First-principles data

Crystal	Symmetry	System	experiment	Theory	Remark	Result
rhombohedral FrLuSe2	R-3m, No. 166	(10-10) plane strained biaxially by +0.8%	-	r²SCAN	-	static ε_r 12.5
rhombohedral Cs3Li3Bi2	R-3m, No. 166	-	-	WC	without LO-TO splitting	highest-frequency Γ mode without LO–TO splitting 426 cm-1
gamma-GaSe	R3m	-	highest zone-centre phonon 307.4 cm⁻¹ (γ, single crystal, 298 K, A1 mode, Raman scattering)	DFT-LDA	without LO-TO splitting	highest-frequency Γ mode without LO–TO splitting 309 cm-1
cubic Ag2RuBr6	Fm-3m, No. 225	in the unit cell of K2RuBr6	-	SevenNet-l3i5 (machine-learned potential)	-	lowest zone-center optical phonon frequency (negative if imaginary) -74.11 cm-1